Cd₃ZnS₃Se [R3m]; HSE06@PBE; calculated band gap: 2.06 eV